an adlayer of NH2 on Si-terminated tetragonal MoSi2(112), 1.24 nm² cell / r2SCAN+rVV10//rev-vdW-DF2 (remark: not checked against measurements; the surface itself rearranges) / mean formation energy per adsorbate (4.8 per nm², against NH3(g) and H2(g)) -0.93 eV / mean formation energy per adsorbate (6.5 per nm², against NH3(g) and H2(g)) -0.89 eV / mean formation energy per adsorbate (8.1 per nm², against NH3(g) and H2(g)) -0.82 eV / mean formation energy per adsorbate (9.7 per nm², against NH3(g) and H2(g)) -0.72 eV / mean formation energy per adsorbate (12.9 per nm², against NH3(g) and H2(g)) -0.54 eV / mean formation energy per adsorbate (13.7 per nm², against NH3(g) and H2(g)) -0.48 eV
CHC adlayer on the Mo(111) surface, 1.2 nm² cell / r2SCAN+rVV10//rev-vdW-DF2 / mean formation energy per adsorbate (0.8 per nm², against CH4(g) and H2(g)) 1.42 eV / mean formation energy per adsorbate (2.5 per nm², against CH4(g) and H2(g)) 1.25 eV / mean formation energy per adsorbate (5.0 per nm², against CH4(g) and H2(g)) 1.35 eV / mean formation energy per adsorbate (5.8 per nm², against CH4(g) and H2(g)) 1.36 eV / mean formation energy per adsorbate (6.7 per nm², against CH4(g) and H2(g)) 1.67 eV / mean formation energy per adsorbate (7.5 per nm², against CH4(g) and H2(g)) 1.94 eV
Br/ε-TaN(101̄1) (atomic adlayer, N-terminated substrate), 1.12 nm² cell / r2SCAN+rVV10//rev-vdW-DF2 (remark: not checked against measurements) / mean formation energy per adsorbate (0.9 per nm², against Br2(g)) -3.34 eV / mean formation energy per adsorbate (1.8 per nm², against Br2(g)) -3.36 eV / mean formation energy per adsorbate (3.6 per nm², against Br2(g)) -3.36 eV / mean formation energy per adsorbate (4.5 per nm², against Br2(g)) -3.10 eV / mean formation energy per adsorbate (5.4 per nm², against Br2(g)) -2.92 eV / mean formation energy per adsorbate (6.3 per nm², against Br2(g)) -2.76 eV
NH₂-covered Si/Ti-terminated C54-TiSi₂(131) (a < b < c setting), 1.11 nm² cell / r2SCAN+rVV10//rev-vdW-DF2 (remark: not checked against measurements) / mean formation energy per adsorbate (0.9 per nm², against NH3(g) and H2(g)) -1.17 eV / mean formation energy per adsorbate (3.6 per nm², against NH3(g) and H2(g)) -1.03 eV / mean formation energy per adsorbate (5.4 per nm², against NH3(g) and H2(g)) -0.95 eV / mean formation energy per adsorbate (7.2 per nm², against NH3(g) and H2(g)) -0.83 eV / mean formation energy per adsorbate (9.0 per nm², against NH3(g) and H2(g)) -0.76 eV / mean formation energy per adsorbate (10.9 per nm², against NH3(g) and H2(g)) -0.63 eV
Ir(111) with an adlayer of Al atoms, 1.03 nm² cell / optB88-vdW//rev-vdW-DF2 (remark: not checked against measurements) / mean formation energy per adsorbate (13.6 per nm², against Al(s)) -1.12 eV / mean formation energy per adsorbate (15.5 per nm², against Al(s)) -0.98 eV
adlayer of dmap on Ni/Si-terminated NiSi(111), 1.54 nm² cell, dmap: 1-dimethylamino-2-propoxide / rev-vdW-DF2 (remark: not checked against measurements; the surface itself rearranges; a forced packing, past saturation) / mean formation energy per adsorbate (5.2 per nm², against CH4(g), H2O(g), NH3(g) and H2(g)) 4.68 eV
Rh(111) with an adlayer of Al atoms, 1.01 nm² cell / RPBE//rev-vdW-DF2 (remark: not checked against measurements) / mean formation energy per adsorbate (1.0 per nm², against Al(s)) -0.75 eV / mean formation energy per adsorbate (7.9 per nm², against Al(s)) -1.00 eV / mean formation energy per adsorbate (9.9 per nm², against Al(s)) -1.03 eV / mean formation energy per adsorbate (11.9 per nm², against Al(s)) -1.03 eV / mean formation energy per adsorbate (13.9 per nm², against Al(s)) -0.95 eV / mean formation energy per adsorbate (15.9 per nm², against Al(s)) -0.86 eV
BH adlayer on the Cu(111) surface, 0.9 nm² cell / r2SCAN+rVV10//rev-vdW-DF2 (remark: at best metastable in rev-vdW-DF2) / mean formation energy per adsorbate (17.7 per nm², against BH3(g) and H2(g)) -1.08 eV / mean formation energy per adsorbate (22.2 per nm², against BH3(g) and H2(g)) -0.88 eV
SiH₃ adlayer on the Ru(0001) surface, 1.02 nm² cell / optB88-vdW//rev-vdW-DF2 (remark: at best metastable in rev-vdW-DF2) / mean formation energy per adsorbate (2.0 per nm², against SiH4(g) and H2(g)) -2.35 eV / mean formation energy per adsorbate (2.9 per nm², against SiH4(g) and H2(g)) -2.26 eV / mean formation energy per adsorbate (3.9 per nm², against SiH4(g) and H2(g)) -2.22 eV / mean formation energy per adsorbate (4.9 per nm², against SiH4(g) and H2(g)) -2.16 eV
Al adatom layer on Al-terminated NiAl(100), 1.0 nm² cell / r2SCAN+rVV10//rev-vdW-DF2 (remark: not checked against measurements) / mean formation energy per adsorbate (16.1 per nm², against Al(s)) -0.12 eV
an adlayer of NH on Si-terminated NbSi2(10-12), 1.53 nm² cell / optB88-vdW//rev-vdW-DF2 (remark: not checked against measurements; the surface itself rearranges) / mean formation energy per adsorbate (16.3 per nm², against NH3(g) and H2(g)) -0.48 eV / mean formation energy per adsorbate (17.6 per nm², against NH3(g) and H2(g)) -0.34 eV
adlayer of Me-amd on Si-terminated CoSi2(111), 1.12 nm² cell, Me-amd: N,N'-dimethylacetamidinate / RPBE//rev-vdW-DF2 (remark: not checked against measurements; the surface itself rearranges; a forced packing, past saturation; the thin slab's top layer has slid) / mean formation energy per adsorbate (4.5 per nm², against CH4(g), NH3(g) and H2(g)) 6.90 eV / mean formation energy per adsorbate (5.4 per nm², against CH4(g), NH3(g) and H2(g)) 7.53 eV
an adlayer of SiF on Ru/Si-terminated CsCl-type RuSi(110), 0.97 nm² cell / rev-vdW-DF2 (remark: not checked against measurements; lies above a mixture of thinner and denser layers in rev-vdW-DF2) / mean formation energy per adsorbate (6.2 per nm², against HF(g), SiH4(g) and H2(g)) -1.71 eV
adlayer of Me-amd on Al-terminated RuAl(100), 1.07 nm² cell, Me-amd: N,N'-dimethylacetamidinate / rev-vdW-DF2 (remark: not checked against measurements; a forced packing, past saturation) / mean formation energy per adsorbate (4.7 per nm², against CH4(g), NH3(g) and H2(g)) 3.39 eV / mean formation energy per adsorbate (5.6 per nm², against CH4(g), NH3(g) and H2(g)) 4.65 eV
adlayer of Cp on Ni-terminated δ-Ni2Si(100) (axes b < a < c), 1.57 nm² cell / rev-vdW-DF2 (remark: not checked against measurements) / mean formation energy per adsorbate (4.5 per nm², against CH4(g) and H2(g)) 5.53 eV
atomic chlorine overlayer on ZrSi₂(021) (Si termination, c < a < b), 0.92 nm² cell / optB88-vdW//rev-vdW-DF2 (remark: not checked against measurements; the surface itself rearranges; may be far too high, as forms that rebuild the surface were set aside) / mean formation energy per adsorbate (9.8 per nm², against Cl2(g)) -2.06 eV / mean formation energy per adsorbate (10.9 per nm², against Cl2(g)) -1.99 eV
OH adlayer on Al-terminated Al₃Ta(110), 1.4 nm² cell / RPBE//rev-vdW-DF2 (remark: not checked against measurements; the surface itself rearranges; lies above a mixture of thinner and denser layers in rev-vdW-DF2) / mean formation energy per adsorbate (6.5 per nm², against H2O(g) and H2(g)) -1.03 eV / mean formation energy per adsorbate (8.6 per nm², against H2O(g) and H2(g)) -1.01 eV / mean formation energy per adsorbate (10.8 per nm², against H2O(g) and H2(g)) -1.01 eV / mean formation energy per adsorbate (15.1 per nm², against H2O(g) and H2(g)) -0.80 eV
layer of F adatoms on the Si-terminated (110) surface of Mo₃Si, 1.35 nm² cell / RPBE//rev-vdW-DF2 (remark: not checked against measurements; the surface itself rearranges; may be far too high, as forms that rebuild the surface were set aside) / mean formation energy per adsorbate (17.7 per nm², against F2(g)) -3.19 eV / mean formation energy per adsorbate (19.2 per nm², against F2(g)) -3.11 eV
an adlayer of CH3C on Al/Co-terminated CoAl(110), 0.91 nm² cell / optB88-vdW//rev-vdW-DF2 (remark: not checked against measurements) / mean formation energy per adsorbate (1.1 per nm², against CH4(g) and H2(g)) 1.23 eV / mean formation energy per adsorbate (2.2 per nm², against CH4(g) and H2(g)) 1.23 eV / mean formation energy per adsorbate (3.3 per nm², against CH4(g) and H2(g)) 1.23 eV / mean formation energy per adsorbate (4.4 per nm², against CH4(g) and H2(g)) 1.23 eV